Relaxed structures from a DFT study of the gas-phase ligand exchange Rh(EtCp)(chd) + Al(CH3)3 → Rh(CH3)(chd) + Al(EtCp)(CH3)2; chd: 1,3-cyclohexadiene

They can include metastable forms and fragments. Learned potentials proposed many of the starting structures.

A free molecule (7 C, 11 H and 1 Rh atoms, singlet), relaxed in ωB97X-D3(BJ):
19
pbc="F F F"
Rh 0.476 -0.367 1.079
C 2.175 -1.471 1.041
H 2.804 -1.249 1.924
H 1.804 -2.517 1.15
H 2.816 -1.447 0.145
C 0.537 1.424 0.128
H 1.353 2.125 0.32
C -0.68 1.454 0.912
H -0.75 2.107 1.786
C -1.603 0.432 0.695
H -2.402 0.312 1.436
C -1.847 -0.212 -0.655
H -2.782 0.181 -1.092
H -2.016 -1.291 -0.495
C -0.661 0.001 -1.613
H -0.479 -0.907 -2.208
H -0.884 0.808 -2.334
C 0.596 0.373 -0.843
H 1.543 0.243 -1.376

The reactants' complex (1 Al, 16 C, 26 H and 1 Rh atoms, singlet), relaxed in ωB97X-D3(BJ):
44
pbc="F F F"
Rh -0.325 -0.211 -0.01
C 0.073 -3.838 1.524
H -0.352 -4.852 1.576
H 0.392 -3.652 0.488
H 0.971 -3.822 2.161
C -0.947 -2.797 1.978
H -1.22 -2.987 3.032
H -1.88 -2.902 1.4
C -0.464 -1.375 1.868
C 0.874 -0.924 1.71
H 1.752 -1.555 1.584
C 0.884 0.514 1.749
H 1.779 1.132 1.74
C -0.458 0.958 1.963
H -0.784 1.985 2.102
C -1.29 -0.195 1.974
H -2.372 -0.199 2.108
C -0.073 0.311 -2.039
H 0.323 1.269 -2.368
C -1.461 0.133 -1.742
H -2.168 0.963 -1.791
C -1.773 -1.158 -1.216
H -2.769 -1.271 -0.772
C -1.186 -2.42 -1.824
H -1.753 -2.687 -2.734
H -1.332 -3.254 -1.12
C 0.306 -2.221 -2.132
H 0.92 -2.957 -1.59
H 0.519 -2.378 -3.205
C 0.744 -0.822 -1.732
H 1.824 -0.643 -1.737
Al 0.728 2.779 -0.176
C 2.43 2.284 -1.045
H 2.924 1.439 -0.535
H 2.368 2.025 -2.114
H 3.12 3.143 -0.963
C 0.986 3.797 1.497
H 0.045 4.104 1.985
H 1.489 4.735 1.191
H 1.63 3.344 2.269
C -0.868 3.421 -1.136
H -0.993 3.099 -2.182
H -1.792 3.159 -0.592
H -0.82 4.525 -1.145

The reactants' complex (1 Al, 16 C, 26 H and 1 Rh atoms, singlet), relaxed in ωB97X-D3(BJ):
44
pbc="F F F"
Rh -0.62 0.185 0.268
C -1.796 -0.362 -3.208
H -2 -0.148 -4.269
H -1.795 -1.456 -3.084
H -0.785 0 -2.964
C -2.831 0.304 -2.302
H -3.844 -0.034 -2.583
H -2.818 1.394 -2.463
C -2.613 0.039 -0.836
C -2.287 -1.2 -0.22
H -2.131 -2.147 -0.736
C -2.244 -1.03 1.215
H -2.152 -1.831 1.947
C -2.494 0.345 1.481
H -2.531 0.814 2.463
C -2.68 1.004 0.224
H -2.892 2.066 0.097
C 1.986 1.635 1.392
H 2.207 1.583 2.46
C 0.57 1.797 0.99
H -0.062 2.297 1.732
C 0.277 1.976 -0.391
H -0.581 2.611 -0.636
C 1.39 2.115 -1.418
H 1.105 1.627 -2.365
H 1.441 3.193 -1.653
C 2.796 1.649 -0.982
H 3.029 0.658 -1.406
H 3.554 2.322 -1.416
C 2.992 1.586 0.51
H 4.02 1.479 0.873
Al 0.636 -1.41 1.52
C 1.811 -1.047 3.051
H 1.858 -1.955 3.678
H 1.452 -0.221 3.686
H 2.842 -0.799 2.752
C 0.965 -0.991 -0.593
H 1.947 -1.222 -0.101
H 1.275 -0.377 -1.44
H 0.591 -1.945 -0.992
C 0.162 -3.321 1.427
H -0.293 -3.656 2.377
H 1.074 -3.932 1.3
H -0.53 -3.594 0.614
